| Formula | Symmetry | Case | Theory | Quadrupole coupling eQVzz/h of ¹¹⁵In [MHz] | Net spin on the atom (in its Voronoi cell) [electrons] |
|---|---|---|---|---|---|
| InGaZnO4 | P2/m | Ir on Ga's site, Ga and Zn ordered in rows, charge +1, spin 1/2, about Cs symmetry, nucleus: In with 6 O at 2.16 to 2.23 Å, 5.0 Å from the atom with the most spin, mean of 2 alike | DD-PBE0 on HSE06 geometries | 187 | 0.000 |